DFT results

At the RPBE//rev-vdW-DF2 level, the dissociation of adsorbed Al(CH3)Cl into adsorbed Al(CH3) and Cl on Ru(0001) shows a reaction barrier measured from the adsorbed reactant of 0.04 eV. At the RPBE//rev-vdW-DF2 level, the reaction CH3C(C)CH* → CH3CC* + CH* on Mo(110) shows a reaction barrier measured from the adsorbed reactant of 0.55 eV.